DFT results

Co at the fcc Ir Σ9 (114)[1-10] symmetric tilt GB (substituting on the most compressed Ir site, one solute atom per 1.25 nm²) was studied in r²SCAN (remark: this method missed its lab check), where its E_seg relative to a substitutional site in bulk Ir (negative if bound) equals 0.00 eV.